First-principles data

Formula; Symmetry; Case; Theory; Dilute heat of solution of Al [eV]; ΔH_sol(Al) at saturation [eV]; Al-induced volume change per dopant atom [Å3]
N1 Zr4; Cmce; isolated Al impurity; r²SCAN; 0.33; 1.66; -6.9
C2 Si1 V4; Cmcm; isolated Al impurity; r²SCAN; -0.20; 0.46; 2.4
Ga1 N3 Zr4; P63/mmc; isolated Al impurity; r²SCAN; -0.59; 0.03; 1.2
Sc3 Si5; P-62m; isolated Al impurity; r²SCAN; -0.12; 0.10; 3.9
Ti8CN7; Fm-3m; dilute Al solute; r²SCAN; -0.61; 1.01; -1.9
ordered TiGe1.5Si0.5; Pmma; isolated Al impurity; r²SCAN; -0.59; -0.41; 1.2
Mo1 Ru3; P-6m2; isolated Al impurity; r²SCAN; -1.00; 0.64; 0.6
N8 Zr7; P-1; isolated Al impurity; r²SCAN; -0.79; 1.50; -5.7
C3 Hf4 N1; R-3m; isolated Al impurity; r²SCAN; 0.64; 2.02; -3.7
ε-Fe2N-type ditungsten carbide; -; isolated Al impurity; r²SCAN; 0.10; 0.43; -1.3
molybdenum digermanide; Pnma; isolated Al impurity; r²SCAN; -0.22; 0.28; 0.1
Y3Ge5; Fdd2; dilute Al solute; r²SCAN; 0.11; 0.31; 2.0
Co7NiSi16; Fm-3m; dilute Al solute; r²SCAN; -0.14; 0.23; 3.1
B1 Co2 Fe1; Pnma; isolated Al impurity; r²SCAN; -0.73; 0.43; 0.8